Simulation summary

## monoclinic CaLaMnNbO6 (Pc)
r2SCAN+U results
convex hull distance ΔE_hull: 0.0 meV atom⁻¹
crystal density: 5.48 g/cm^3

## tetragonal HgBeTe2 (P-4m2)
r2SCAN and r2SCAN+rVV10 results
n_o: 3.069
refractive index for light polarized along the c axis: 3.134

## tetragonal Rb2BaPt2(CN)8 (P4/mmm)
r2SCAN results
rms vibrational amplitude of rubidium in the c direction at 298 K: 0.188 Å
r.m.s. amplitude of thermal vibration of Rb transverse to the c-axis at T = 298 K: 0.187 Å
rms vibrational amplitude of barium in the c direction at 298 K: 0.149 Å
r.m.s. amplitude of thermal vibration of Ba transverse to the c-axis at T = 298 K: 0.115 Å
rms vibrational amplitude of platinum in the c direction at 298 K: 0.148 Å
r.m.s. amplitude of thermal vibration of Pt transverse to the c-axis at T = 298 K: 0.130 Å

## monoclinic Sr5CaTe6 (C2/m)
r2SCAN and r2SCAN+rVV10 results
ε_∞: 5.46
ionic contribution to the dielectric constant: 5.02
optical index n: 2.34
optical anisotropy Δn: 0.001
normal-incidence reflectance below the band gap: 0.160
α_el: 62.0 Å³ per formula unit

## trigonal Bi4GeTe6S (P-3m1)
HSE06 with spin–orbit coupling results
undoped electrical conductivity over relaxation time along the a axis at 300 K: 0.30 ×10¹⁸ per Ω m s
undoped electrical conductivity over relaxation time along the a axis at 600 K: 1.5 ×10¹⁸ per Ω m s
undoped electrical conductivity over relaxation time along the a axis at 900 K: 3.5 ×10¹⁸ per Ω m s

## hexagonal MoTe2 (P-6m2), electrons as charge carriers
r2SCAN with spin–orbit coupling results
remark: The undoped crystal's own electrons and holes change the coefficient by 10 μV/K or more up to 10¹⁹ per cm³ at 900 K, and the second set's often at heavier doping and lower temperature too. Those values hang on the gap, and on giving electrons and holes the same relaxation time. r2SCAN usually makes a gap too narrow. HSE06 gives these bands a gap of 1.17 eV
Seebeck coefficient at 900 K and a carrier concentration of 1e+18 cm⁻³: -326 uV/K
Seebeck coefficient at 900 K and a carrier concentration of 1e+19 cm⁻³: -549 uV/K
Seebeck coefficient at 900 K and a carrier concentration of 1e+20 cm⁻³: -375 uV/K
Seebeck coefficient at 900 K and a carrier concentration of 1e+21 cm⁻³: -185 uV/K

## tetragonal Sr4BiAsO (I4mm), holes
HSE06 with spin–orbit coupling results
Seebeck coefficient at 900 K and a carrier concentration of 1e+18 cm⁻³: 561 uV/K
Seebeck coefficient at 900 K and a carrier concentration of 1e+19 cm⁻³: 364 uV/K
Seebeck coefficient at 900 K and a carrier concentration of 1e+20 cm⁻³: 177 uV/K
Seebeck coefficient at 900 K and a carrier concentration of 1e+21 cm⁻³: 69 uV/K

## orthorhombic BaSrZnAs2 (Cmc2_1), holes
r2SCAN with spin–orbit coupling results
remark: The undoped crystal's own electrons and holes change the coefficient by 10 μV/K or more up to 10¹⁸ per cm³ at 900 K, and the second set's often at heavier doping and lower temperature too. Those values hang on the gap, and on giving electrons and holes the same relaxation time. r2SCAN usually makes a gap too narrow. HSE06 gives these bands a gap of 1.08 eV
maximum power factor divided by relaxation time at 300 K: 5.1 ×10¹⁰ W/(m K² s)
maximum power factor divided by relaxation time at 600 K: 16 ×10¹⁰ W/(m K² s)
maximum power factor divided by relaxation time at 900 K: 28 ×10¹⁰ W/(m K² s)

## Li2BeSiO4 (C2221), electrons
r2SCAN with spin–orbit coupling results
Seebeck coefficient at 900 K and a carrier concentration of 1e+18 cm⁻³: -566 uV/K
Seebeck coefficient at 900 K and a carrier concentration of 1e+19 cm⁻³: -368 uV/K
Seebeck coefficient at 900 K and a carrier concentration of 1e+20 cm⁻³: -182 uV/K

## monoclinic Ag5Cr2F12 (C2/m)
r2SCAN+U results
remark: without LO-TO splitting
highest optical phonon frequency at Γ: 568 cm^-1

## tetragonal CrMnIr2 (P4/mmm)
PBEsol results
majority-spin plasma energy: 3.7 eV
majority-spin DOS at E_F: 0.24 per eV per atom
electron-phonon coupling strength in the majority-spin channel: 0.29
majority-spin transport electron-phonon coupling constant: 0.30
plasma frequency of the minority-spin carriers: 4.2 eV
minority-spin density of states at the Fermi level: 0.44 per eV per atom

## trigonal Mg2Al2Te2S3 (P-3m1), electrons as charge carriers
r2SCAN with spin–orbit coupling results
Seebeck coefficient at 300 K and a carrier concentration of 1e+18 cm⁻³: -501 uV/K
Seebeck coefficient at 300 K and a carrier concentration of 1e+19 cm⁻³: -307 uV/K
Seebeck coefficient at 300 K and a carrier concentration of 1e+20 cm⁻³: -139 uV/K
Seebeck coefficient at 300 K and a carrier concentration of 1e+21 cm⁻³: -37 uV/K